Simulation summary

* surface reaction AlClI2* → AlI2* + Cl* over θ-CuAl2(101) (Al/Cu termination): harmonic transition-state theory on rev-vdW-DF2 (remark: this method missed its lab check on barriers) log₁₀ of the forward rate constant kf (s⁻¹) at 200 °C 10.6, log₁₀ of the forward rate constant kf (s⁻¹) at 300 °C 10.9, log₁₀ of the forward rate constant kf (s⁻¹) at 400 °C 11.1, log10 of the site-normalized backward rate constant in s⁻¹ at unit coverages, 300 °C 12.0, log10 of the reactive sticking probability at 300 °C 0.0
* h-BN [P63/mmc], O on N's site next to a vacancy of B, at the measured lattice, charge 0, spin 1, about C2v symmetry, nucleus: N with 3 B at 1.44 to 1.45 Å, 2.37 Å from the atom with the most spin, mean of 2 alike: r²SCAN on HSE06 geometries (remark: in a test radical the isotropic part was over 25% off the all-electron value) isotropic hyperfine parameter A_iso of ¹⁴N 7.45 MHz, ¹⁴N anisotropic hyperfine constant b (A∥ = a + 2b) 1.54 MHz